Computed values

Crystal; System; Theory; Remark; Isotropic ⁶⁷Zn hyperfine coupling a [MHz]; Axial ⁶⁷Zn hyperfine coupling b (A∥ = a + 2b) [MHz]
ZnO; sulfur-copper pair (S_{O}–Cu_{Zn}), charge +1, spin 1, about Cs symmetry, nucleus: Zn with 3 O at 1.94 to 1.95 Å and 1 S at 2.29 Å, 3.72 Å from the atom with the most spin, mean of 2 alike; hybrid DFT (HSE06); the isotropic part lacks core polarization; -3.31; -0.53